Simulation summary

Crystal	System	Functional	Remark	log10 of the site-normalized net reaction rate in s⁻¹ at 250 °C, with competing channels neglected	log10 of the site-normalized net reaction rate in s⁻¹ at 400 °C, with competing channels neglected	log10 of the site-normalized net reaction rate in s⁻¹ at 550 °C, with competing channels neglected
(-111) facet of monoclinic HfO2 bearing 2.3 terminal and 2.3 bridging hydroxyl (OH) groups per square nanometer	reaction O-H* + MoO2Cl2 → O-MoO2Cl* + HCl at a full inhibitor layer of (dimethylamino)trimethylsilane (bound by SiMe3(NMe2) + H* → SiC3H9* + C2H7N; 3.1 per nm²), supercell area 1.31 nm², p_gas = 10 Pa	transition-state theory on optB88-vdW//r²SCAN+rVV10	not checked against measurements; from a constrained structure, not a true saddle; the products lie above the transition state; with estimated vibrations	-11.4	-8.7	-7.0
clean (110) surface of molybdenum	reaction [C5H4N]* + MoF6 → F* + [C5H4N]MoF5* at a full inhibitor layer of pyridine (bound by pyridine → C5H4N* + ½ H2; 4.6 per nm²), supercell area 1.54 nm², p_gas = 10 Pa	transition-state theory on r²SCAN+rVV10	not checked against measurements; each molecule is taken to wait as the bound ion; from a constrained structure, not a true saddle; the adsorbed precursor is ionized, so this holds only at about one per cell; the product can fall back, so it assumes a further step that takes 1 s; with estimated vibrations	-6.9	-5.6	-4.7